Computed values

With r²SCAN, we obtain for Ca2PtSn (P21/m) an elastic stiffness constant C66 of 7.5 GPa. With r²SCAN, we obtain for SrAu3Sn2 (C2/m) an elastic stiffness constant C46 of -3.8 GPa. With r²SCAN, we obtain for VFeSb (P-3m1) an elastic stiffness constant C11 of 235 GPa, an elastic stiffness constant C12 of 91.9 GPa, an elastic stiffness constant C13 of 63.6 GPa, an elastic stiffness constant C33 of 97.7 GPa, an elastic stiffness constant C44 of 43.8 GPa and an elastic stiffness constant C14 of -27.8 GPa. Calculations on V14MoIr (P4/mmm) with r²SCAN yield an elastic stiffness constant C44 of 39.2 GPa and an elastic stiffness constant C66 of 38.4 GPa. Calculations on V6PtAl (Pm-3) with r²SCAN yield an elastic stiffness constant C12 of 78.5 GPa. Calculations on FeAl2Si2 (C2/m) with r²SCAN yield an elastic stiffness constant C46 of 9.5 GPa. Calculations on LaMnGa6 (P4/mmm) with r²SCAN yield an elastic stiffness constant C44 of 9.4 GPa. With r²SCAN, we obtain for CaRh6P4 (P-6m2) an elastic stiffness constant C44 of 24.9 GPa. With r²SCAN, we obtain for Ni5SbP (P4/mmm) an elastic stiffness constant C11 of 281 GPa, an elastic stiffness constant C12 of 146 GPa, an elastic stiffness constant C13 of 151 GPa, an elastic stiffness constant C33 of 273 GPa, an elastic stiffness constant C44 of 70.7 GPa and an elastic stiffness constant C66 of 61.6 GPa. Calculations on CoZn2Al6 (P-62m) with r²SCAN yield an elastic stiffness constant C44 of 32.8 GPa. With r2SCAN+rVV10, we obtain for KZrTe2 (R3m) an elastic stiffness constant C12 of 20.4 GPa. With r²SCAN, we obtain for CaPtZn11 (C2/m) an elastic stiffness constant C46 of 1.7 GPa. Calculations on C15 Laves phase GdRu2 with r²SCAN yield an elastic stiffness constant C44 of 27.7 GPa. Calculations on V6AlSb (Pm-3) with r²SCAN yield an elastic stiffness constant C44 of 38.0 GPa. Calculations on La2Zn4Ga3Sn (P-4m2) with r²SCAN yield an elastic stiffness constant C44 of 31.8 GPa. Calculations on LaCuBi2 (P4/nmm) with r2SCAN+rVV10 yield an elastic stiffness constant C44 of 13.8 GPa. Calculations on Fe6Co (C2/m) with r²SCAN yield an elastic stiffness constant C46 of -3.2 GPa. Calculations on SrYRh6B4 (Pmmm) with r²SCAN yield an elastic stiffness constant C11 of 370 GPa, an elastic stiffness constant C12 of 131 GPa and an elastic stiffness constant C13 of 129 GPa. Calculations on Ba2Mg5Zn4 (C2/m) with r²SCAN yield an elastic stiffness constant C22 of 42.1 GPa. Calculations on BaPt2GeSb (P21/m) with r²SCAN yield an elastic stiffness constant C44 of 31.9 GPa, an elastic stiffness constant C15 of 3.9 GPa and an elastic stiffness constant C25 of -5.4 GPa. With r2SCAN+rVV10, we obtain for Ta2Se3 (C2/m) an elastic stiffness constant C15 of 1.2 GPa, an elastic stiffness constant C25 of 0.9 GPa and an elastic stiffness constant C35 of -0.4 GPa. With r2SCAN+rVV10, we obtain for HfTa2Te6 (C2/m) an elastic stiffness constant C23 of 12.5 GPa. Calculations on NiP4 (C2/m) with r²SCAN yield an elastic stiffness constant C15 of 0.9 GPa and an elastic stiffness constant C35 of 4.0 GPa. With r²SCAN, we obtain for Ba2Mg4InSn3 (P-4m2) an elastic stiffness constant C12 of 24.4 GPa.